When Sr2Au3Zn2 (#63) is calculated with r²SCAN, the EFG Vzz (Zn) is -2.34 ×10²¹ V/m², the asymmetry parameter η of the Zn EFG tensor is 0.63, the magnitude of CQ(Zn) is 6.90 MHz and the highest zero-field quadrupole resonance frequency of the Zn nuclei is 1.94 MHz. When ScRuRhGa (#47) is calculated with r²SCAN, the unscreened Drude ħω_p is 5.03 eV, the unscreened plasma energy (minimum over polarisation directions) is 4.94 eV, the position of the lowest plasmon resonance is 15.11 eV, the fraction of incident sunlight absorbed by an opaque specimen is 48 %, the visible light transmittance of a 10 nm film is 26 % and the spectral width of the indefinite-permittivity range is 0.00 eV. When ordered VW0.25Mo0.75 (#47) is calculated with r²SCAN, the C_abs/V of a small sphere in water (400–700 nm) is 10 μm²/μm³ and the C_abs/V of a small sphere in water (700–1350 nm) is 4.2 μm²/μm³. When Nb2RuIr (#123) is calculated with r²SCAN, the ρλ figure of merit along the worst transport axis is 5.76 ×10⁻¹⁶ Ω m². When La2FeC (#71) is calculated with HSE06, the theoretical band-gap energy is 0.00 eV. We ran r²SCAN on Ti2TaNi9 (#123) and found that its real permittivity ε′ at 633 nm is 8.8 and its ε2 at 633 nm is 60. When Au2RhIn (#119) is calculated with r²SCAN, the real permittivity ε′ at 633 nm is -0.12 and the ε2 at 633 nm is 16. When ZrMoO4 (#12) is calculated with r2SCAN+U, the mean local plus induced spin moment per Mo atom is 2 Bohr magnetons. We ran r²SCAN on La2PdGe3 (#25) and found that its formation energy per atom is -0.95 eV atom⁻¹. When Sc2MgIn2 (P4/mbm) is calculated with r²SCAN, the formation energy per atom is -0.39 eV atom⁻¹. We ran r²SCAN on K2HAsO4·6H2O (Cc) and found that its C11 is 39.1 GPa, its C12 is 20.1 GPa, its C13 is 18.0 GPa, its C22 is 32.6 GPa, its C23 is 18.0 GPa and its C33 is 38.7 GPa. When Hg2CrF8 (C2/m) is calculated with r2SCAN+U+rVV10, the electron effective mass along [010] is 12 m_e, the electron effective mass me* at 17° to [10−1] is 16 m_e and the electron effective mass me* at 21° to [101] is 39 m_e.